Simulation summary

LaRhGa [P4/nmm], (100) surface, 6.4 Å film by HSE12s -> calculated band gap 0.00 eV
zinc-blende GaN [F-43m], Mn substituting for Ga, 1 in 16 by r2SCAN meta-GGA -> lattice constant a 4.504 Å, mean distance from the doped site to its 4 nearest neighbours 1.981 Å, change in volume per atom 0.384 %